DFT results

Within LAK on r2SCAN geometries, SiGe (space group F-43m) doped with Bi to 1.5×10²¹ cm⁻³ (6.25% substitution of Ge) (ordered alloy, periodically repeated neutral dopants, lattice constants fixed at the undoped r2SCAN values, no SOC) (remark: not checked against measurements) is found to have a cell volume times rms matrix element of the dopant potential between conduction states separated by 1.13 Å⁻¹ and lying 0.07 eV from the band edge of 120 eV Å³.
Sr-doped ZnO (P63mc, 6.25% of Zn sites substituted, 2.6×10²¹ cm⁻³) (periodically repeated neutral dopants, lattice constants fixed at the undoped r2SCAN values, no SOC) was studied in TASK on r2SCAN geometries (remark: not checked against measurements), where its cell volume times rms matrix element of the dopant potential between conduction states separated by 0.60 Å⁻¹ and lying 1.05 eV from the band edge equals 73 eV Å³.
Within HSE06 on r2SCAN geometries, bulk Ge (Fd-3m) containing P_Ge defects at a site fraction of 0.781% (3.4×10²⁰ cm⁻³) (periodic charge-neutral doping, pristine r2SCAN lattice constants, SOC not included, using the L-valley conduction band edge) (remark: not checked against measurements) is found to have a cell volume times rms matrix element of the dopant potential between conduction states separated by 0.96 Å⁻¹ and lying 0.02 eV from the band edge of 160 eV Å³.
selenium-doped InAs (F-43m) with a dopant concentration of 6.6×10²⁰ atoms/cm³ (3.7% of the arsenic replaced) (non-SOC calculation, ordered array of charge-neutral dopants, undoped r2SCAN+rVV10 cell parameters) was studied in TASK on r2SCAN geometries (remark: not checked against measurements), where its cell volume times rms matrix element of the dopant potential between conduction states separated by 0.60 Å⁻¹ and lying 1.21 eV from the band edge equals 82 eV Å³.
substitutional Si_(1−x)Te_x (Fd-3m, x = 3.12%, [Te] = 1.5×10²¹ cm⁻³) (periodically repeated neutral dopants, lattice constants fixed at the undoped r2SCAN values, no SOC) was studied in LAK on r2SCAN geometries (remark: not checked against measurements), where its cell volume times rms matrix element of the dopant potential between conduction states separated by 1.15 Å⁻¹ and lying 0.13 eV from the band edge equals 77 eV Å³.
Within TASK on r2SCAN geometries, Ge-substituted R3m InGaZnO4 (Ga-site fraction 6.25%, dopant density 7.7×10²⁰ cm⁻³) (periodically doped crystal, Ga and Zn segregated by layer, neutral dopants, cell held at the pristine r2SCAN size and shape, no spin-orbit interaction) (remark: not checked against measurements) is found to have a cell volume times rms matrix element of the dopant potential between conduction states separated by 0.60 Å⁻¹ and lying 1.09 eV from the band edge of 85 eV Å³.
In-doped β-Ga2O3 (C2/m, 4.17% of Ga sites substituted, 1.6×10²¹ cm⁻³) (periodically repeated neutral dopants, site with 6 O neighbors and point symmetry m, r2SCAN lattice constants of the pristine host, no SOC) was studied in HSE06 on r2SCAN geometries (remark: not checked against measurements), where its cell volume times rms matrix element of the dopant potential between conduction states separated by 0.67 Å⁻¹ and lying 1.21 eV from the band edge equals 5 eV Å³.
R3m InGaZnO4 with 11.1% of the Zn atoms replaced by Si (1.4×10²¹ cm⁻³) (periodically doped crystal, Ga and Zn segregated by layer, neutral dopants, cell held at the pristine r2SCAN size and shape, no spin-orbit interaction) was studied in r2SCAN (remark: not checked against measurements), where its cell volume times rms matrix element of the dopant potential between conduction states separated by 0.73 Å⁻¹ and lying 1.51 eV from the band edge equals 14 eV Å³.
Within LAK on r2SCAN geometries, Si-doped GaN (P63mc, 2.78% of Ga sites substituted, 1.2×10²¹ cm⁻³) (periodically repeated neutral dopants, lattice constants fixed at the undoped r2SCAN values, no SOC) (remark: not checked against measurements) is found to have a cell volume times rms matrix element of the dopant potential between conduction states separated by 0.61 Å⁻¹ and lying 1.21 eV from the band edge of 27 eV Å³.
P42/mnm SnO2 with [Ta_Sn] = 1.7×10²¹ cm⁻³ (6.25% of Sn sites) (periodically repeated neutral dopants, lattice constants fixed at the undoped r2SCAN values, no SOC) was studied in HSE06 on r2SCAN geometries (remark: not checked against measurements), where its cell volume times rms matrix element of the dopant potential between conduction states separated by 0.82 Å⁻¹ and lying 1.90 eV from the band edge equals 48 eV Å³.
Within TASK on r2SCAN geometries, R3m InGaZnO4 with 2.78% of the O atoms replaced by F (1.4×10²¹ cm⁻³) (crystal with Ga and Zn in separate layers, periodic array of neutral dopants, site beside 1 Ga and 3 Zn, at the undoped r2SCAN lattice, site symmetry m, no spin-orbit coupling) (remark: not checked against measurements; another form is close in energy, and other methods may prefer it) is found to have a cell volume times rms matrix element of the dopant potential between conduction states separated by 0.73 Å⁻¹ and lying 1.51 eV from the band edge of 12 eV Å³.
substitutional Ge_(1−x)C_x (Fd-3m, x = 3.12%, [C] = 1.4×10²¹ cm⁻³) (periodic charge-neutral doping, pristine r2SCAN lattice constants, SOC not included, using the L-valley conduction band edge) was studied in LAK on r2SCAN geometries (remark: not checked against measurements), where its cell volume times rms matrix element of the dopant potential between conduction states separated by 1.11 Å⁻¹ and lying 0.03 eV from the band edge equals 78 eV Å³.
4H-SiC (P63mc) doped with germanium to 1.3×10²¹ cm⁻³ (2.78% of the carbon sites) (neutral dopants periodically arranged on quasi-cubic sites (4 Si neighbors, symmetry 3m), undoped lattice constants from r2SCAN, SOC omitted) was studied in TASK on r2SCAN geometries (remark: not checked against measurements; another form is close in energy, and other methods may prefer it), where its cell volume times rms matrix element of the dopant potential between conduction states separated by 0.79 Å⁻¹ and lying 0.40 eV from the band edge equals 11 eV Å³.
bulk Si (Fd-3m) containing Sb_Si defects at a site fraction of 0.781% (3.9×10²⁰ cm⁻³) (periodically repeated neutral dopants, lattice constants fixed at the undoped r2SCAN values, no SOC) was studied in LAK on r2SCAN geometries (remark: not checked against measurements), where its cell volume times rms matrix element of the dopant potential between conduction states separated by 0.58 Å⁻¹ and lying 0.04 eV from the band edge equals 8 eV Å³.